DFT results

With ωB97M-V//r2SCAN+rVV10 with a CCSD(T) cluster correction, we obtain for the ligand transfer F* + SiCl(CH3)3 → Cl* + SiF(CH3)3, which hands Cl to a top Si atom (originally bonded to 3 O and 1 F) on α-cristobalite SiO2(101) with 4.9 × 10¹⁴ F atoms per cm² (1.63 nm² surface cell) (remark: r2SCAN+rVV10 missed its lab check on barriers) an energy barrier from the adsorbed state of 2.11 eV, a transition-state energy vs. reactants at infinite separation of 1.66 eV, a reverse barrier from the adsorbed products of 1.84 eV and an overall energy barrier, desorption included (largest energy rise from any state to any later state) of 2.11 eV.